Simulation summary

| formula | symmetry | system | functional | result |
|---|---|---|---|---|
| monoclinic TaMoN (tantalum molybdenum nitride) | Cm, No. 8 | (010) facet, 7.3 Å thin film | r2SCAN | density of electronic states g(E) within roughly 0.2 eV on either side of the Fermi level 0.557 states/eV per atom |
| monoclinic SrH₄O₂I₂ | C2/m, No. 12 | Se substitutional on I, 1 in every 6 substituted | r2SCAN | calculated largest gap near EF 3.314 eV; calculated energy gap between occupied and unoccupied states 0.999 eV |